Computed values

- SrCu2Te2 [I4/mmm], +2.4% uniaxial strain along [100]: HSE12s+SOC (remark: without LO-TO splitting) highest-frequency Γ mode without LO–TO splitting 135 cm^-1